Task: estimate the r2SCAN+D3(BJ) result for 1T-silicon ditelluride.
Answer: average volume per atom 28 A^3/atom

Task: estimate the DFT (LDA) result for Ge5Si2C (space group Cmm2) (remark: without LO-TO splitting).
Answer: highest phonon wavenumber at q = 0 (without LO–TO splitting) 598 cm-1

Q: What does DFT-r2SCAN give for Bi2S3 (bismuth trisulfide) (space group R-3c, no. 167) (remark: without LO-TO splitting)?
A: The highest phonon wavenumber at q = 0 (without LO–TO splitting) is 288 cm-1.

Q: What does HISS give for Cd3Hg2SeTe4 (space group R3m) (-2.4% biaxial strain in the (10-10) plane, other dimensions held)?
A: The calculated energy band gap is 1.0 eV.

Q: What does DFT-PBEsol give for Cr6AlGaN2 (chromium aluminum gallium nitride) (space group Fm-3m, no. 225)?
A: The frequency of the lowest Γ-point optical mode (negative values denote imaginary frequencies) is 124.3 cm-1.

Q: What does DFT-r2SCAN give for tetragonal SiS2 (space group I-42d) (+1.6% biaxial strain in the (100) plane)?
A: The calculated energy band gap is 3.6 eV.

Q: What does MACE-MPA-0 (machine-learned potential) give for BeCd2SSe2 (space group P3m1, no. 156)?
A: The G_Hill is 16.08 GPa, the modulus of elasticity (Hill average) is 43.67 GPa, the stiffness matrix element C11 is 74.88 GPa, the stiffness matrix element C12 is 38.01 GPa, the stiffness matrix element C13 is 33.11 GPa and the stiffness matrix element C33 is 108.8 GPa.

Task: estimate the DFT-PBEsol result for CuZn2WAs4 (copper zinc tungsten arsenide) (space group I-42m, no. 121).
Answer: B0 72 GPa

Task: estimate the DFT-PBEsol result for BiNaSeTe (space group R3m, no. 160) (remark: without LO-TO splitting).
Answer: highest phonon wavenumber at q = 0 (without LO–TO splitting) 159 cm-1

Q: What does PBEsol+DMFT give for intermetallic Mg2Co3Ga (space group R-3m, no. 166) (biaxially strained by -2% in the (0001) plane)?
A: The calculated energy band gap is 0.0 eV.

Q: What does DFT-r2SCAN give for Mg4RhAg (space group P4/mmm) (at 4.5 GPa)?
A: The calculated energy band gap is 0.0 eV.

Task: estimate the SevenNet-0 (machine-learned potential) result for BeCdZn2S4 (beryllium cadmium zinc sulfide) (space group R3m, no. 160).
Answer: stiffness matrix element C44 22.42 GPa, Voigt-Reuss-Hill Poisson ratio ν_VRH 0.333, polycrystalline longitudinal sound velocity 5.093 km/s, transverse elastic wave velocity in the polycrystal 2.547 km/s and elastic Debye temperature θD 312.8 K